Calculated properties

crystal & space group & case & theory & result & lab value \\
\hline
trigonal beryllium cadmium mercury selenide (BeCdHgSe3) & P3m1, No. 156 & - & DFT-r2SCAN & density ρ 6.169 g/cm^3; mean nearest-neighbor separation 2.442 Å; a 4.106 Å; c lattice constant 10.30 Å; d_avg (Se site to first-shell neighbours) 2.514 Å & - \\
monoclinic Au2HgSiSSe3 & Cm, No. 8 & - & DFT-HSE06 & density ρ 7.099 g/cm^3; mean nearest-neighbor separation 2.311 Å; a 8.952 Å; unit cell dimension b 7.880 Å; c lattice constant 7.317 Å; conventional unit-cell parameter β 126.1 deg & - \\
Bi2Ga2Se3Te3 & R3m & - & r2SCAN+rVV10 & density ρ 6.942 g/cm^3; mean nearest-neighbor separation 2.816 Å; a 4.057 Å; c lattice constant 59.26 Å; mean distance d_avg of the 6 nearest atoms from the Ga site 2.792 Å & - \\
Cd5HgS5Se & Cm & - & DFT-r2SCAN & density ρ 5.304 g/cm^3; mean nearest-neighbor separation 2.557 Å; a 15.49 Å; unit cell dimension b 4.204 Å; c lattice constant 9.986 Å; conventional unit-cell parameter β 105.3 deg & - \\
trigonal platinum thallium fluoride (PtTl2F6) & P-3m1, No. 164 & - & DFT-r2SCAN & density ρ 8.198 g/cm^3; mean nearest-neighbor separation 2.169 Å; a 5.956 Å; c lattice constant 4.732 Å; mean distance d_avg of the 6 nearest atoms from the Pt site 1.960 Å & - \\
hexagonal yttrium copper sulfide (Y2Cu2S) & P-6m2, No. 187 & - & DFT-r2SCAN & density ρ 5.470 g/cm^3; mean nearest-neighbor separation 2.679 Å; a 3.975 Å; c lattice constant 7.475 Å; mean distance d_avg of the 6 nearest atoms from the S site 2.935 Å & - \\
rhombohedral W-Pt compound WPt3 & R-3m, No. 166 & - & DFT-r2SCAN & density ρ 20.77 g/cm^3; mean nearest-neighbor separation 2.742 Å; a 2.785 Å; c lattice constant 27.45 Å; mean distance d_avg of the 12 nearest atoms from the W site 2.756 Å & - \\
cubic Pu-Al compound PuAl3 & Pm-3m, No. 221 & (001)-plane biaxial strain: +1.5% & DFT-PBEsol & density ρ 7.095 g/cm^3; mean nearest-neighbor separation 2.985 Å; min. Al–1NN distance 2.985 Å; maximum distance from Al to its first-shell neighbors 3.020 Å; strain component in the direction normal to (001) -0.878 % & unstrained PuAl3 (cubic, Pm-3m): density = 6.862 g/cm³ (form stable above 1483 K, X-ray density) \\